Within DFT (LDA), PbSc2ZrO6 (R32) is found to have a conduction-band effective mass of 0.77 m_e.
Within mBJ, LiLaTi2O6 (I-42m) (at 6 GPa) is found to have a conduction-band effective mass of 0.97 m_e.
B6N5P (R3) (under biaxial strain of -2.4% in the (0001) plane) was studied in DFT-PBE, where its conduction-band effective mass equals 0.41 m_e.
Ge2N2O (Cc) (under uniaxial strain of +1% in the [010] direction) was studied in WC, where its conduction-band effective mass equals 0.33 m_e.
Within DFT-PBE, InGa2Al3N6 (Cm) (+4.5% shear strain between [010] and [100]) is found to have a conduction-band effective mass of 0.21 m_e.
CsHgAs3O6 (R3) (-1% biaxial strain in the (0001) plane) was studied in DFT-r2SCAN, where its conduction-band effective mass equals 0.95 m_e.
Ba4Hf3ZrO10S2 (P4mm) (under biaxial strain of +2% in the (001) plane) was studied in DFT-PBE, where its conduction-band effective mass equals 0.52 m_e.
PHF2 (P212121) (under biaxial strain of +2% in the (001) plane) was studied in r2SCAN+D3(BJ) (remark: doubtful), where its conduction-band effective mass equals 0.83 m_e.